In4Se3 (indium selenide) in Pnnm, No. 58, (110) surface plane, 9.3 Å slab
functional: WC
remark: doubtful: it includes the strain energy of another functional's geometry
γ_surf: 0.39 J/m^2

rock-salt NaCl in Fm-3m
functional: r²SCAN
remark: doubtful: it includes the strain energy of another functional's geometry
enthalpy of formation: -2.09 eV per atom
experimental value: formation enthalpy -411.3 kJ/mol, or -2.131 eV/atom (cubic, 298 K)

Sr2TiNbO6 (strontium titanium niobium oxide) in I4/m, No. 87
functional: r²SCAN
lattice constant a: 5.612 Å
lattice parameter c: 7.974 Å

intermetallic MoIr in P-6m2, No. 187, neutral nitrogen interstitial defect (N_i), 36 atoms per supercell
functional: GGA-PBE
electronic DOS in a window of about ±0.4 eV centered on the Fermi energy: 0.735 states/eV per atom

L10 NiFe, (110) surface plane, 5.2 Å slab
functional: LDA
electron work function: 4.64 eV

GeSb2Se4 in R3m, No. 160
functional: LDA
mean atomic volume: 24.3 A^3/atom

In3PAs2 in I-4m2, (100) surface, 8.5 Å film
functional: rev-vdW-DF2
IP: 4.99 eV

W3MoGeSi7 in Cm, No. 8, neutral missing tungsten atom (v_W) (site 1 of 3), 36 atoms per supercell
functional: GGA-PBEsol
electronic DOS in a window of about ±0.4 eV centered on the Fermi energy: 0.153 states/eV per atom